Computed values

According to HSE06 on r2SCAN geometries, an O atom (bonded to 1 In and 2 Ga; 2.58 Å from the defect) at interstitial H (charge -1; as H on metal; nearest metals In at 1.8 Å, In at 1.9 Å, Ga at 2.6 Å, Ga at 3.0 Å and Ga at 3.1 Å) in In-Ga-O in the amorphous phase (In:Ga at. ratio 1:2) (remark: such values missed their lab check; a learned potential made the glass; usually not the lowest form at this charge; includes a lasting rearrangement of the glass) has a quadrupole coupling C_Q of ¹⁷O of 5.24 MHz.
At the r2SCAN meta-GGA level, an O atom (neighbours Ga at 1.83 Å (which has 5 O), Ga at 1.92 Å (5 O), Ga at 1.96 Å (5 O); 2.17 Å from the defect) at an O vacancy holding one H (charge +1; as H on metal; the missing O was bonded to 3 Ga; nearest metals Ga at 1.6 Å, Ga at 2.8 Å, Ga at 3.0 Å, Ga at 3.1 Å and Ga at 3.3 Å) in amorphous Ga₂O₃ (a-Ga₂O₃) (remark: such values missed their lab check; a learned potential made the glass) shows a quadrupole coupling C_Q of ¹⁷O of 2.50 MHz and a field-gradient asymmetry η of 0.89.
At the LAK on r2SCAN geometries level, an O atom (bonded to 2 In and 2 Zn; 2.46 Å from the defect) at an O vacancy (charge +2; the missing O was bonded to 1 In and 3 Zn; nearest metals Zn at 2.2 Å, In at 2.2 Å, Zn at 2.3 Å, Zn at 2.3 Å and In at 2.8 Å) in amorphous In-Ga-Zn-O (In:Ga:Zn = 5:1:3) (remark: such values missed their lab check; a learned potential made the glass) shows a quadrupole coupling C_Q of ¹⁷O of 1.79 MHz.
At the r2SCAN meta-GGA level, an O atom (bonded to 3 In and 1 Zn; 3.18 Å from the defect) at an O vacancy with one H 4.2 Å away (charge -1; as H on metal; the missing O was bonded to 2 In and 2 Zn; the metals nearest to the vacant site are In at 1.6 Å, Zn at 2.0 Å, Zn at 2.5 Å, In at 3.1 Å and Zn at 3.3 Å) in In-Zn-O in the amorphous phase (In:Zn at. ratio 1:2) (remark: such values missed their lab check; a learned potential made the glass; it may ionize in a larger cell; metals trap two of the electrons, and in HSE06 such forms are almost never as stable as charge +1) shows a quadrupole coupling C_Q of ¹⁷O of 1.81 MHz and a field-gradient asymmetry η of 0.41.
At the LAK on r2SCAN geometries level, an O atom (neighbours Zn at 1.92 Å (which has 4 O), In at 2.05 Å (5 O), In at 2.15 Å (6 O); 3.11 Å from the defect) at an O vacancy holding two H (charge 0; as two H on metals; the missing O was bonded to 2 Ga and 1 Zn; nearest metals Ga at 1.6 Å, Ga at 2.1 Å, Zn at 2.1 Å, Ga at 3.2 Å and In at 3.5 Å) in amorphous In-Ga-Zn-O (In:Ga:Zn = 10:1:1) (remark: such values missed their lab check; a learned potential made the glass; includes a lasting rearrangement of the glass; the sign means little, as η is near 1) shows a quadrupole coupling C_Q of ¹⁷O of -4.37 MHz and a field-gradient asymmetry η of 0.89.
According to HSE06 on r2SCAN geometries, an O atom (bonded to 2 Ga and 2 Zn; 3.13 Å from the defect) at interstitial H (charge -1; as H on metal; nearest metals Zn at 1.6 Å, Ga at 2.6 Å, Zn at 2.7 Å, Zn at 3.0 Å and Ga at 3.0 Å) in Ga-Zn-O in the amorphous phase (Ga:Zn at. ratio 1:5) (remark: such values missed their lab check; a learned potential made the glass; usually not the lowest form at this charge; includes a lasting rearrangement of the glass) has a quadrupole coupling C_Q of ¹⁷O of -2.11 MHz.
According to HSE06 on r2SCAN geometries, an O atom (bonded to 1 In and 2 Ga; 3.54 Å from the defect) at an O vacancy holding one H (charge -1; as H on metal; the missing O was bonded to 1 In and 3 Ga; nearest metals In at 1.5 Å, Ga at 1.7 Å, Ga at 2.1 Å, Ga at 2.7 Å and Ga at 3.0 Å) in amorphous In-Ga oxide (In:Ga = 1:1) (remark: such values missed their lab check; a learned potential made the glass; metals trap two of the electrons, and in HSE06 such forms are almost never as stable as charge +1; includes a lasting rearrangement of the glass) has a quadrupole coupling C_Q of ¹⁷O of 4.37 MHz.
At the r2SCAN meta-GGA level, an O atom (bonded to 1 In and 2 Ga at 1.81 to 2.35 Å) in amorphous In-Ga-Zn oxide (In:Ga:Zn = 1:2:1) (defect-free, quenched sample 5) (remark: such values missed their lab check; a learned potential made the glass; the sign means little, as η is near 1) shows a quadrupole coupling C_Q of ¹⁷O of -4.99 MHz and a field-gradient asymmetry η of 0.90.
According to HSE06 on r2SCAN geometries, an O atom (neighbours Zn at 1.86 Å (which has 2 O), Zn at 2.01 Å (4 O), Zn at 2.01 Å (4 O), In at 2.15 Å (5 O); 3.23 Å from the defect) at interstitial H (charge -1; as H on metal; nearest metals Zn at 1.7 Å, Zn at 1.7 Å, Zn at 1.9 Å, Zn at 3.1 Å and Zn at 3.2 Å) in In-Zn-O in the amorphous phase (In:Zn at. ratio 1:5) (remark: such values missed their lab check; a learned potential made the glass; usually not the lowest form at this charge) has a quadrupole coupling C_Q of ¹⁷O of -2.88 MHz and a field-gradient asymmetry η of 0.53.
At the HSE06 on r2SCAN geometries level, an O atom (bonded to 3 Ga at 1.88 to 1.93 Å) in Ga-Zn-O in the amorphous phase (Ga:Zn at. ratio 2:1) (sample 7, generated by quenching, no defect introduced) (remark: such values missed their lab check; a learned potential made the glass) shows a quadrupole coupling C_Q of ¹⁷O of 5.61 MHz.
At the r2SCAN meta-GGA level, an O atom (bonded to 2 In, 1 Ga and 1 Zn; 2.73 Å from the defect) at interstitial H (charge -1; as H on metal; nearest metals Ga at 1.6 Å, Zn at 1.8 Å, Ga at 2.8 Å, Ga at 2.9 Å and In at 3.1 Å) in amorphous In-Ga-Zn oxide (In:Ga:Zn = 1:4:1) (remark: such values missed their lab check; a learned potential made the glass; usually not the lowest form at this charge; includes a lasting rearrangement of the glass) shows a quadrupole coupling C_Q of ¹⁷O of 2.80 MHz and a field-gradient asymmetry η of 0.33.
According to LAK on r2SCAN geometries, an O atom (bonded to 2 In and 2 Zn; 2.84 Å from the defect) at an O vacancy holding two H (charge +2; as one H on metal and a hydroxyl; the missing O was bonded to 3 In and 1 Zn; nearest metals In at 2.1 Å, In at 2.1 Å, Zn at 2.5 Å, In at 2.6 Å and Zn at 3.2 Å) in amorphous In-Ga-Zn-O (In:Ga:Zn = 2:1:3) (remark: such values missed their lab check; a learned potential made the glass) has a quadrupole coupling C_Q of ¹⁷O of 1.64 MHz.
At the LAK on r2SCAN geometries level, an O atom (bonded to 4 Zn; 2.93 Å from the defect) at an O vacancy (charge 0; the missing O was bonded to 4 Zn; nearest metals Zn at 1.2 Å, Zn at 1.5 Å, Zn at 2.6 Å, Zn at 3.0 Å and Zn at 3.0 Å) in In-Zn-O in the amorphous phase (In:Zn at. ratio 1:3) (remark: such values missed their lab check; a learned potential made the glass; it may ionize in a larger cell; includes a lasting rearrangement of the glass) shows a quadrupole coupling C_Q of ¹⁷O of -2.33 MHz.
At the r2SCAN meta-GGA level, an O atom (bonded to 2 In and 1 Ga; 3.06 Å from the defect) at an O vacancy (charge 0; the missing O was bonded to 3 In and 1 Ga; nearest metals Ga at 1.6 Å, In at 2.0 Å, In at 2.6 Å, In at 2.6 Å and In at 3.6 Å) in amorphous In-Ga-Zn-O (In:Ga:Zn = 3:2:1) (remark: such values missed their lab check; a learned potential made the glass) shows a quadrupole coupling C_Q of ¹⁷O of 6.12 MHz and a field-gradient asymmetry η of 0.54.
At the r2SCAN meta-GGA level, an O atom (bonded to 1 In, 1 Ga and 2 Zn; to 1 In, 1 Ga and 1 Zn without the defect; 3.97 Å from the defect) at an O vacancy holding two H (charge 0; as one H on metal and a hydroxyl; the missing O was bonded to 3 In; nearest metals In at 2.0 Å, In at 2.2 Å, In at 2.3 Å, Zn at 3.0 Å and In at 3.2 Å) in amorphous InGaZnO4 (remark: such values missed their lab check; a learned potential made the glass; includes a lasting rearrangement of the glass) shows a quadrupole coupling C_Q of ¹⁷O of 3.95 MHz and a field-gradient asymmetry η of 0.69.
According to r2SCAN meta-GGA, an O atom (bonded to 3 In and 1 Ga at 2.00 to 2.29 Å) in amorphous In-Ga-Zn oxide (In:Ga:Zn = 3:1:1) (defect-free, quenched sample 5) (remark: such values missed their lab check; a learned potential made the glass) has a quadrupole coupling C_Q of ¹⁷O of 1.81 MHz and a field-gradient asymmetry η of 0.70.